Computed values

Task: estimate the harmonic transition-state theory on RPBE//rev-vdW-DF2 result for the reaction H2O* + F* → HF* + OH* on Rh(100) (remark: a lower minimum lies just before the saddle; no saddle was found on the path).
Answer: log10 of the forward rate constant in s⁻¹ (200 °C, per site at unit coverages) 13.0, log10 of the forward rate constant in s⁻¹ (300 °C, per site at unit coverages) 13.1 and log10 of the forward rate constant in s⁻¹ (400 °C, per site at unit coverages) 13.1